Simulation summary

Calculations on an O atom (bonded to 2 Ga and 1 Zn at 1.89 to 1.96 Å) in amorphous InGaZnO4 of low density (4.75 g/cm³) (defect-free, quenched sample 5) with r2SCAN with semicore states (remark: such values missed their lab check; a learned potential made the glass) yield an oxygen-17 quadrupolar coupling C_Q of 3.26 MHz.